Calculated properties

With PBEsol ΔSCF on r²SCAN+rVV10 geometries, we obtain for a surface Si atom (bonded to 3 Si, and to Ru of the adsorbate; 1.3 Å below the adsorbate-free surface's top heavy atom; one of 2 alike) beside the adsorbed product of the step Si-H* + RuCp2 → Si-Ru(C5H5)* + CpH on H/Si(100)-(2×1) (1 ML, one H per dimer atom) (coverage 0.85 per nm²) (remark: its lab check passed, but had no case like this; the product may have lower forms) a core-level Si 2p3/2 binding energy (from the vacuum level of the adsorbate-free surface, calibrated to one measured line) of 103.72 eV and a core-level Si 2p3/2 binding-energy shift (relative to the substrate's own line) of -0.27 eV.